{"formula": "AgCuIn2Te4", "sg": "I-4", "case": "at 3 GPa", "xc": "PET-OMat-S+D3(BJ) (machine-learned potential)", "remark": "without LO-TO splitting", "highest zone-center phonon [cm-1]": 195}
{"formula": "Hf₂SiO", "sg": "P6₃/mmc", "xc": "DFT (r2SCAN)", "remark": "without LO-TO splitting", "highest zone-center phonon [cm-1]": 458}
{"formula": "HfAu₄", "sg": "I4/m", "case": "[001] axis strained uniaxially by +1%", "xc": "hybrid DFT (HSE06)", "remark": "without LO-TO splitting", "highest zone-center phonon [cm-1]": 139}
{"formula": "ZrAuAl", "sg": "F-43m", "xc": "PET-OMat-S (machine-learned potential)", "remark": "without LO-TO splitting", "highest zone-center phonon [cm-1]": 246}